DFT results

InGaZnO$_4$ [#10], fluorine-on-oxygen substitution next to a lithium-on-zinc substitution, Ga and Zn ordered in rows, charge +1, spin 1/2, on the O site with 3 In and 1 Zn at a mean 2.12 Å, about Cs symmetry, nucleus: F with 1 Li at 2.08 Å and 3 In at 2.28 to 2.32 Å, part of the defect, 2.83 Å from the atom with the most spin by PBEsol on HSE06 geometries (remark: in a test radical the isotropic part was over 25% off the all-electron value) -> isotropic ¹⁹F hyperfine coupling constant -5.31 MHz, ¹⁹F dipolar hyperfine coupling T (A∥ = A$_{iso}$ + 2T) 7.55 MHz